formula  symmetry  case  method  remark  result
(0001)-oriented β-Si3N4 with 6.0 NH2 and 6.0 NH surface species per nm²  -  band of the symmetric N-C stretch of CH3 bonded to N (3 modes per cell) at the reacting site after the step N-H* + Hf(NMe2)4 → N-Hf(NMe2)3* + HNMe2, 1.5 nm² surface cell  r2SCAN+rVV10  not checked against measurements; the product may have lower forms  surface-normal component of the infrared intensity per cell 11 km/mol
decomposition of surface-bound CH3CH2I to surface-bound CH3CHI and H on Mo(110) with 5.3 coadsorbed I atoms per nm²  -  supercell area of 1.12 nm²  harmonic transition-state theory on RPBE//rev-vdW-DF2  the layer rearranges into a higher form than its reference, and a lower one may exist; the barrier may be too high, as the path starts above the reactants' lowest state  common logarithm of the rate constant of the back reaction in s⁻¹ per site, at 300 °C and unit coverages 7.4
a-InGaZnO (In:Ga:Zn = 3:2:1)  -  In atom (bonded to 6 O; 2.67 Å from the defect) at interstitial H (charge -1; as a hydroxyl; nearest metals Ga at 2.5 Å, In at 2.7 Å, In at 2.9 Å, In at 2.9 Å and In at 3.0 Å)  r2SCAN  such values missed their lab check, which had only other elements; a learned potential made the glass; it may ionize in a larger cell; metals trap two of the electrons, and in HSE06 such forms are almost never as stable as charge +1; includes a lasting rearrangement of the glass  indium-115 quadrupolar coupling C_Q 45 MHz; EFG asymmetry parameter η 0.51
a-GaZnO (Ga:Zn = 1:2)  -  Zn atom (bonded to 4 O; 3.65 Å from the defect) at interstitial H (charge +1; as a hydroxyl; nearest metals Zn at 2.3 Å, Zn at 2.4 Å, Ga at 2.5 Å, Zn at 2.5 Å and Zn at 2.5 Å)  LAK on r2SCAN geometries  such values missed their lab check; a learned potential made the glass  ⁶⁷Zn NMR quadrupolar coupling parameter C_Q 19.9 MHz
ZrO2  P42/nmc  In on Zr's site  HSE06  the host's gap may be too narrow; not checked against measurements  (+/−) transition level above the valence band 1.54 eV; (+/−) transition level below the conduction band 4.17 eV
interface model of monoclinic HfO2(001) on a-SiO2  -  O atom (bonded to 4 Hf at 2.11 to 2.32 Å; 2.5 Å from the defect's centre; 2.5 Å into the monoclinic HfO2 from the interface) at an O vacancy (charge 0; 3.5 Å into the monoclinic HfO2 from the interface) in a stack  PBEsol ΔSCF on HSE06 geometries  atoms' shifts narrowly missed their lab check; one small model of the interface  ΔBE (O 1s, same atom, with defect minus without) 0.14 eV; O 1s initial-state shift referenced to the same atom without the defect 0.22 eV; screening part of the defect-induced O 1s core-level shift (same atom, with vs. without the defect) -0.08 eV
(OH + H)/Si(100)-(2×1) at one pair per dimer with all OH along the same edge of the row  -  reaction O-H* + O-Sn(NMe2)3* → (O)2Sn(NMe2)2* + HNMe2 (later ligand exchange; following O-H* + Sn(NMe2)4 → O-Sn(NMe2)3* + HNMe2; the grafted Sn is bonded to one O of the surface), cell area 1.18 nm²  HSE06-D3(BJ)//r2SCAN+rVV10 with a ωB97M-V cluster correction  r2SCAN+rVV10 missed its lab check on barriers; may be largely strain  barrier height ΔE‡ 0.34 eV; reverse barrier from the adsorbed products 0.63 eV; effective barrier with desorption included (largest climb from any state to a later one along the reaction path) 0.56 eV
tantalum disilicide  P6222  nitrogen trapped by the silicon vacancy, N with 1 Si and 2 Ta neighbors  r2SCAN  -  minimum N-Si distance 1.76 Å; minimum N-Ta distance 1.99 Å; off-centre distance of nitrogen from the closest ideal silicon site (vacated) 1.27 Å
O vacancy with 2 N in place of 2 O beside it near the interface of orthorhombic Hf0.5Zr0.5O2(100) on amorphous Al2O3  -  in the amorphous Al2O3, 0.0 Å away from interface 1  HSE06  one site in one model; involves a charge at which two N have bonded as N2 or its anion  net spin polarization N↑ − N↓ in charge state +4 0.00 Bohr magnetons
a-GaZnO (Ga:Zn = 5:1)  -  O atom (bonded to 2 Ga and 1 Zn; 2.56 Å from the defect) at an O vacancy with one H 2.2 Å away (charge -1; as H on metal; the missing O was bonded to 2 Ga and 1 Zn; the metals nearest to the vacant site are Ga at 1.6 Å, Ga at 1.7 Å, Zn at 2.4 Å, Ga at 3.0 Å and Ga at 3.1 Å)  r2SCAN  not checked against measurements; a learned potential made the glass; metals trap two of the electrons; without the cell's charged background, about 0.2 eV higher per unit of positive charge; with the core hole its sign may differ  ΔE_B(O 1s, initial state) with respect to the pristine-film O average -0.16 eV; change in the atom's initial-state O 1s binding energy on introducing the defect -0.22 eV
MgZn7Se8  F-43m  C on Se's site, an ordered alloy, on the 16e site with 3 Zn + 1 Mg neighbours at a mean 2.47 Å  HSE06  -  nearest-neighbour C–Zn distance, charge state -1 1.99 Å; C off-site displacement, q = -1 0.12 Å; nearest-neighbour C–Zn distance, charge state -2 1.94 Å; C off-site displacement, q = -2 0.08 Å
the reaction Ru(CO)3* → Ru(CO)2* + CO* on Al/Ru-terminated RuAl(110)  -  -  r2SCAN+rVV10//rev-vdW-DF2  this method puts whole depositions too far uphill; the slab's lower magnetic state isn't used  surface reaction energy ΔE, each adsorbate in its own cell -0.16 eV
H-terminated Ge(110) (one H per surface Ge atom)  -  etch step (*Ge)(*GeH)2GeH + Br2(g) → (*GeH)2GeHBr + *GeBr (Br2 breaking the Ge-Ge back bond), cell area 1.36 nm²  r2SCAN+rVV10  its k-points omit Γ, so the gap may be too wide  calculated pre-reaction bandgap of the thin slab with surface states 2.13 eV; calculated thin-slab band gap including surface states after the reaction step and removal of any gaseous product 1.93 eV
monoclinic HfO2  P21/c  Al on Hf's site next to Si on Hf's site, charge 0, spin 1/2, about C1 symmetry, nucleus: Al with 6 O at 1.86 to 2.01 Å, part of the defect, 4.95 Å from the atom with the most spin  HSE06  a lower, rearranged state exists; the isotropic part lacks core polarization  ²⁷Al isotropic hyperfine coupling constant 0.10 MHz; b(²⁷Al) = (A_∥ − A_iso)/2 0.31 MHz
trimolybdenum silicide  Pm-3n  phosphorus trapped by the silicon vacancy, vacancy creation plus P insertion beside 12 Mo, PH3 dissociating to supply P and give off H2, removed Si at the pure element's chemical potential  RPBE on rescaled r2SCAN geometries  not checked against measurements  energy of solution ΔE_sol (ZPE not included) 0.76 eV; heat of solution with the ZPE correction calculated in r2SCAN 0.58 eV
HCl-dosed α-quartz SiO2(0001) (9.7 geminal silanols nm⁻², 2.8 HCl nm⁻²)  -  one impact of a neutral 50 eV Ar atom, incident along the normal, on a line that passes 1.88 Å from Cl 2.1 Å above the top and 0.48 Å from H 0.6 Å above the top, slab at 0 K  r2SCAN molecular dynamics  not checked against measurements; the total energy wasn't well conserved; the slab is thin for this impact; one trajectory, not a mean  kinetic energy of the reflected argon atom 1.39 eV; percentage of initial kinetic energy retained by the reflected argon 2.8 %; kinetic energy of the HCl (loose before the impact) ejected from the front (the lower of its 2 distinct values) 0.06 eV; kinetic energy of the HCl (loose before the impact) ejected from the front (the higher of its 2 distinct values) 1.96 eV; rotational and vibrational kinetic energy of the HCl (loose before the impact) ejected from the front (as it comes clear, the lower of its 2 distinct values) 0.03 eV; rotational and vibrational kinetic energy of the HCl (loose before the impact) ejected from the front (as it comes clear, the higher of its 2 distinct values) 0.14 eV
OH adsorbates on η2-CuAl(001) with Al/Cu termination, b < c < a axis convention  -  supercell area of 1.23 nm²  RPBE//rev-vdW-DF2  not checked against measurements; the surface itself rearranges; at best metastable in rev-vdW-DF2; may be far too high, as forms that rebuild the surface were set aside  ΔE_f per adsorbate at 13.0 nm^-2 vs. H2O(g) and H2(g), mean -0.76 eV
wet-etch step in which HF2⁻, with NH4⁺ present, breaks the Si-Si bond of Si(OH)2-Si on an edge of a ten-atom silicon cluster terminated by H (cluster model of the (100) Si face), in aqueous solution  -  3 additional explicit water molecules, 1 M preassociated etchant, associative pathway  B3LYP-D4/C-PCM  this method missed its lab check  Gibbs free energy at 25 °C of the upper point relative to the lower point (points taken from the ωB97M-V barrier) 60.7 kJ/mol
the aqueous conversion of [Zr(C5H8NO4)(OH)3(H2O)] (distorted octahedral, singlet, ligand bound by 2 carboxyl O, protonated at amine N) to [Zr(C5H7NO4)(OH)2(H2O)] (octahedral, singlet, ligand bound by 1 amine N and 2 carboxyl O)  -  balanced by liquid water; ligand, in any protonation state: L-glutamate  PBE0-D3(BJ)/SMD//B3LYP-D4 with no outer waters  not checked against measurements  standard free energy change ΔG° at 25 °C 0.6 kJ/mol
aqueous-phase OH⁻ attack cleaving the Ti–N linkage of the Ti(OH)3-NHTi(OH)3 cluster representing an oxidized titanium nitride surface  -  extra explicit H2O: 3, etchant: 1 mol/L, reaction type: hydrolysis  r2SCAN-D4/SMD//B3LYP-D4  this method missed its lab check; the metal has fewer neighbors than in many solids, so may react far more easily than its film; the metal may hold too few waters; ωB97M-V's barriers on metals are below measured ones; forms with a further bridge, which can be much lower, were left out  activation free energy at 25 °C (largest rise from the reactants or any earlier minimum) 8.2 kJ/mol; log10 of the pseudo-first-order Eyring rate constant per bond in s⁻¹ at 25 °C and 1 mol/L etchant 11.4
cubic SrTiO3 (Pm-3m) with Nb on 3.7% of the Ti sites (6.2×10²⁰ cm⁻³)  -  periodic array of neutral dopants, at the undoped r2SCAN lattice, no spin-orbit coupling  r2SCAN  the same calculation in HSE06 missed its lab check; forms that distort the whole host were lower  calculated ΔE_g (undoped host, same electron density, jellium background) 0.052 eV; optical effective mass for the same electron doping modelled by a uniform neutralising background instead of dopants 0.717 mₑ; unscreened plasma frequency of the undoped host with the same number of electrons in a jellium background 1.09 eV
amorphous In-Ga oxide (In:Ga = 1:5)  -  O atom (bonded to 3 Ga; 3.69 Å from the defect) at an O vacancy holding one H (charge -1; as H on metal; the missing O was bonded to 1 In and 2 Ga; nearest metals Ga at 1.3 Å, Ga at 2.0 Å, In at 2.2 Å, Ga at 3.5 Å and Ga at 3.6 Å)  HSE06 on r2SCAN geometries  such values missed their lab check; a learned potential made the glass; metals trap two of the electrons, and in HSE06 such forms are almost never as stable as charge +1  ¹⁷O quadrupolar coupling constant C_Q 4.94 MHz
bare Nb(110)  -  reaction CoCp(CO)2 → Co(C5H5)(CO)* + CO* (dissociative adsorption), 1.23 nm² cell  r2SCAN+rVV10  -  ZPE correction to the activation barrier, relative to the adsorbed state -0.01 eV; ZPE correction to the transition state energy, referenced to the separated reactants -0.07 eV; zero-point vibrational energy (ZPVE) correction to the adsorption energy of the reactant before it reacts -0.06 eV; ZPE correction to the reaction energy, separated reactants → product -0.07 eV
a-InZnO (In:Zn = 5:1)  -  In atom (bonded to 5 O; to 6 O without the defect; 2.63 Å from the defect) at an O vacancy (charge +2; the missing O was bonded to 4 In; nearest metals In at 2.1 Å, In at 2.4 Å, In at 2.6 Å, In at 3.1 Å and In at 3.1 Å)  LAK on r2SCAN geometries  such values missed their lab check, which had only other elements; a learned potential made the glass  indium-115 quadrupolar coupling C_Q 169 MHz